First-principles data

compound, symmetry, system, functional, result
monoclinic Y3Ni7Ge4, C2/m, "Ni_{Ge}^{0} (6-fold site), 28 atoms/cell", HSE06, density of electronic states g(E) within roughly 0.4 eV on either side of the Fermi level 0.476 states/eV per atom
tetragonal Ca2RhAgN, P4/mmm, -, PBEsol, density of electronic states g(E) within roughly 0.4 eV on either side of the Fermi level 0.378 states/eV per atom
rhombohedral ScZr4Se8, R-3m, "C_{i}^{0}, 26 atoms/cell", r2SCAN, density of electronic states g(E) within roughly 0.4 eV on either side of the Fermi level 0.305 states/eV per atom
tavorite-type LiPVO4F, -, -, PBEsol, density of electronic states g(E) within roughly 0.4 eV on either side of the Fermi level 0.391 states/eV per atom; DOS spin polarization near EF 100 %